DFT results

Task: estimate the r²SCAN result for Ca diffusing by the vacancy mechanism in trigonal Ta<sub>2</sub>C [P-3m1, #164] (Ta-site substitutional–vacancy pair, vacancy also on the Ta site).
Answer: magnetic moment of Ca (in the lowest state) 0 μB, relaxation volume (in the lowest state) 3.5 Å³, shortest Ca-C distance (in the lowest state) 2.41 Å and shortest Ca-Ta distance (in the lowest state) 2.96 Å